DFT results

KSnAs in P63mc, -1% biaxial strain in the (10-10) plane by r2SCAN → harmonic average of the effective mass of holes over crystal directions 0.359 m_e, elastic strain energy 1.238 meV atom⁻¹, mean in-plane stress (negative in compression) -0.605 GPa
N₂TiZr in C2/m, No. 12, under uniaxial strain of +1.6% in the [010] direction by r2SCAN → density of states within about 0.4 eV of the Fermi energy 0.389 states/eV per atom, elastic strain energy 3.168 meV atom⁻¹, uniaxial stress σ (positive in tension) 5.912 GPa
In2MoO6 in I-42m by PET-OMAD-S (machine-learned potential) → c44 40.75 GPa, Poisson's ratio νH in the Hill approximation 0.354, polycrystalline longitudinal sound velocity 5.781 km/s, polycrystalline shear wave velocity 2.746 km/s, θD from the mean sound velocity 392.2 K
AsC₂CuMn₄ in P6̄m2, No. 187, at the lattice parameters of Mn₄AuC₂As by PBEsol → density of states within about 0.2 eV of the Fermi energy 0.540 states/eV per atom, spin polarization P close to the Fermi level -42.05 %, Voigt–Reuss–Hill shear modulus 68.26 GPa, polycrystalline Young's modulus (Hill) 176.5 GPa, c11 252.0 GPa, c12 85.78 GPa
barium hexafluoronickelate(IV) in R3̄m, No. 166 by HSE06 (remark: doubtful) → effective mass of electrons 2.10 m_e
AlCuTi₂ in P2₁/m, No. 11, under uniaxial strain of -1.2% in the [100] direction by r2SCAN → a-axis length 5.589 Å, unit-cell parameter b 2.881 Å, cell length c 7.993 Å, mass per unit volume 5.114 g/cm3, ⟨dNN⟩ 2.624 Å, shortest Cu–neighbor distance in the first coordination shell 2.504 Å
CP₂S₃Y₆ in C2/m, No. 12, sheared by +3% between the [100] and [010] axes by MACE-MPA-0 (machine-learned potential) → elastic strain energy 2.940 meV atom⁻¹, shearing stress 1.485 GPa
SnGeO3 in Cmcm by r2SCAN (remark: doubtful) → harmonic average of the effective mass of holes over crystal directions 0.556 m_e